Calculated properties

When Mg2WSe5 [P2, monoclinic] is calculated with r2SCAN+rVV10, the density is 4.97 g/cm³, the energy above competing phases is 92 meV/atom and the cohesive energy is 4.08 eV/atom.

We ran r2SCAN+rVV10 on BiTeS4 [C2/m, monoclinic] and found that its density is 5.00 g/cm³, its energy above competing phases is 80 meV/atom and its cohesive energy is 3.00 eV/atom.

We ran r²SCAN on K8MnGa4Al3O16(OH)4 [P1] and found that its density is 3.10 g/cm³, its energy above competing phases is 29 meV/atom and its cohesive energy is 4.50 eV/atom.

We ran r²SCAN on LaIn3O6 [P21/m] and found that its density is 7.38 g/cm³, its energy above competing phases is 61 meV/atom and its cohesive energy is 5.08 eV/atom.

We ran r²SCAN on ScTiVN3 [Imm2, orthorhombic] and found that its density is 5.19 g/cm³, its energy above competing phases is 20 meV/atom and its cohesive energy is 6.43 eV/atom.

We ran r²SCAN on La2CuSiN4 [C2/m] and found that its density is 6.01 g/cm³, its energy above competing phases is 160 meV/atom and its cohesive energy is 5.54 eV/atom.

We ran r²SCAN on Sr5GeAs2 [Pnma] and found that its density is 4.16 g/cm³, its energy above competing phases is 23 meV/atom and its cohesive energy is 3.39 eV/atom.

We ran r2SCAN+U on YMnInO5 [Pnma, orthorhombic] and found that its density is 5.93 g/cm³ and its energy above competing phases is 71 meV/atom.